DFT results

With mBEEF, we obtain for the point defect Au$_{\mathrm{Rh}}$ in L12 Rh$_{3}$Ti (1 of 24 replaced) an electronic density of states near the Fermi level (within about 0.4 eV) of 0.729 states/eV per atom.

Calculations on Se substituting for Te (site 2 of 4) in W3VS4Te4 [P3m1] (1 in 16) with MACE-MPA-0 (machine-learned potential) (remark: doubtful: it includes the strain energy of another functional's geometry) yield a substitution energy E$_{sub}$ of -0.9 eV.

Calculations on Y$_{2}$SbTe [P4/mmm] with HISS+SOC yield an electronic density of states near the Fermi level (within about 0.2 eV) of 0.309 states/eV per atom and a mean magnitude of the group velocity on the Fermi surface of 8.595 10⁵ m/s.

Calculations on Pd$_{2}$La$_{2}$Te [P4/mbm] with MACE-MPA-0 (machine-learned potential) yield a lowest zone-center optical phonon frequency (negative if imaginary) of 24.31 cm-1.

With HSE06 hybrid DFT, we obtain for tetragonal InAgS$_{2}$ a theoretical band-gap energy of 1.5 eV. When it is measured, the band gap is 1.88 eV (chalcopyrite, 300 K, direct).

Calculations on a (11$\bar{2}$0)-oriented Ga$_{3}$Ba$_{2}$Si surface [P$\bar{6}$m2] (4.3 Å thick film) with GGA-PBEsol yield an electronic density of states near the Fermi level (within about 0.2 eV) of 0.799 states/eV per atom.

With GGA-PBEsol, we obtain for a (10$\bar{1}$0)-oriented Ga$_{4}$PtRu$_{3}$ surface [R$\bar{3}$m] (4.9 Å thick film) a theoretical band-gap energy of 0.0 eV.

Calculations on CoIr$_{7}$ [Fm$\bar{3}$m] with r2SCAN meta-GGA yield an a of 7.641 Å.

Calculations on a (100)-oriented SnGaIr$_{2}$Ba surface [P4/nmm] (4.4 Å thick film) with HSE06 hybrid DFT (remark: doubtful) yield a work function φ of 2.8 eV.

Calculations on the (100) surface of SrLa4Pt4 [I4/m] (9.5 Å film) with HSE06 hybrid DFT (remark: doubtful: it includes the strain energy of another functional's geometry) yield an E$_{surf}$ of 0.7 J/m².

Calculations on Zn$_{8}$Mg$_{2}$Se$_{2}$Te$_{3}$S$_{5}$ [Pm] with GGA-PBEsol yield a mass density of 4.600 g cm⁻³, an average nearest-neighbour interatomic distance of 2.400 Å, an a of 6.951 Å, a unit-cell edge length b of 4.035 Å, a cell parameter along the c axis of 16.53 Å and a conventional unit-cell parameter β of 97.80 °.

Calculations on the point defect Zn$_{\mathrm{Ge}}$ in NiSr$_{2}$Ge [R3m] (1 of 7 replaced) with HSE03 yield an electronic density of states near the Fermi level (within about 0.4 eV) of 0.656 states/eV per atom.

Calculations on GaIr$_{2}$Sr$_{2}$Ge [P4mm] with HSE06 hybrid DFT yield a theoretical band-gap energy of 0.0 eV.

Calculations on MgCa$_{2}$O$_{3}$ [P$\bar{3}$m1] with r2SCAN meta-GGA yield a CBM effective mass of 0.69 m0.

Calculations on Cu$_{4}$Pt$_{5}$Mo [P4/mmm] with GGA-PBEsol yield an average volume per atom of 14 Å³/atom.

With MACE-MPA-0 (machine-learned potential), we obtain for Ni$_{2}$SrSi$_{2}$ [I4/mmm] a Hill-averaged shear modulus G$_{H}$ of 46.58 GPa, a Young's modulus (Voigt–Reuss–Hill average) of 112.6 GPa, an elastic stiffness coefficient c$_{11}$ of 161.7 GPa, an elastic stiffness coefficient c$_{12}$ of 17.45 GPa, an elastic stiffness coefficient c$_{13}$ of 41.49 GPa and an elastic stiffness coefficient c$_{33}$ of 77.83 GPa.

Calculations on Ni$_{4}$Y$_{2}$Ge$_{3}$Si [P$\bar{4}$m2] with GGA-PBEsol yield an electronic density of states near the Fermi level (within about 0.4 eV) of 0.543 states/eV per atom.

With WC, we obtain for the (110) surface of Pb4SnS5 [I4/m] (13.1 Å film) (remark: doubtful: it includes the strain energy of another functional's geometry) an E$_{surf}$ of 0.5 J/m².

Calculations on an isolated sheet of SrH$_{2}$S$_{2}$ [P$\bar{3}$m1] (2 layers thick) with BEEF-vdW yield a directionally averaged hole effective mass (harmonic mean) of 0.893 m0.

With r2SCAN meta-GGA, we obtain for the point defect P$_{\mathrm{Mn}}^{0}$ in MnSrP [P4/nmm] (simulation box of 24 atoms) (remark: doubtful) an electronic density of states near the Fermi level (within about 0.4 eV) of 0.498 states/eV per atom, a spin polarisation of the electronic states near the Fermi level of -13.33 %, a net μ$_{spin}$ per cell of 8.786 μ_B and a maximum spin magnetic moment on a single atom of 3.077 μ_B.

Calculations on the point defect H$_{\mathrm{i}}^{0}$ in W$_{3}$Ta$_{13}$ [Amm2] (simulation box of 32 atoms) with GGA-PBEsol yield an electronic density of states near the Fermi level (within about 0.4 eV) of 1.055 states/eV per atom.

Calculations on the (001) surface of MnIr4 [I4/m] (7.6 Å film) with GGA-PBEsol (remark: not the ground state) yield a work function φ of 5.4 eV.

With GGA-PBEsol, we obtain for a (110)-oriented HfRb$_{4}$Te$_{4}$ surface [I$\bar{4}$2m] (20.9 Å thick film) a CBM depth below vacuum of 2.0 eV.

Calculations on Pb substituting for Ge in GeSb2Te4 [R3m] (1 in 4) with HISS yield a theoretical width of the largest electronic gap close to E$_{F}$ of 0.368 eV and a theoretical E$_{gap}$ (HOMO-LUMO) of 0.368 eV.

With GGA-PBEsol, we obtain for GeSiCSn [Pmm2] an E$_{f}$ of 0.5 eV/atom.

With HSE03, we obtain for an isolated sheet of Te$_{2}$As$_{2}$Se [R$\bar{3}$m] (2 layers thick) an ionization potential of 5.0 eV.

Calculations on a (100)-oriented In$_{5}$Ni$_{6}$Mg surface [C2/m] (13.1 Å thick film) with r2SCAN+rVV10 yield a work function φ of 4.7 eV.

With GGA-PBEsol, we obtain for a (110)-oriented InCuCoNb surface [F$\bar{4}$3m] (8.7 Å thick film) a work function φ of 4.5 eV.

With EV93, we obtain for a (101)-oriented Al$_{3}$NiCo$_{2}$ surface [P4/mmm] (10.7 Å thick film) an electronic density of states near the Fermi level (within about 0.2 eV) of 0.748 states/eV per atom.

Calculations on NbMo$_{2}$TiTe$_{8}$ [Pmm2] with HSE06 hybrid DFT (remark: doubtful: it includes the strain energy of another functional's geometry) yield an E$_{f}$ of -0.4 eV/atom.

Calculations on a (11$\bar{2}$0)-oriented AlCuAg$_{2}$Sc$_{4}$ surface [R$\bar{3}$m] (4.7 Å thick film) with r2SCAN meta-GGA yield an E$_{surf}$ of 1.3 J/m².

Calculations on a (11$\bar{2}$0)-oriented LaRbSe$_{2}$ surface [R$\bar{3}$m] (17.6 Å thick film) with WC (remark: doubtful: it includes the strain energy of another functional's geometry) yield an E$_{surf}$ of 0.6 J/m².